First-principles data

Nb6Mo5Mn (Immm), (001) face, film thickness 20.2 Å by HSE06 hybrid DFT (remark: doubtful: it includes the strain energy of another functional's geometry) → surface formation energy 2.88 J/m^2
Cs2NbCl4I2 (I4/mmm) by r2SCAN meta-GGA → ΔEf -1.72 eV per atom